Simulation summary

the (11-20) Nb2CO surface [P-6m2, hexagonal] (4.5 Å thick layer) was studied in DFT (LDA), where its vacuum work function equals 3.65 eV. Within DFT-PBEsol, the (10-10) CoCu surface [P63/mmc, hexagonal] (4.3 Å thick layer) is found to have a vacuum work function of 4.86 eV.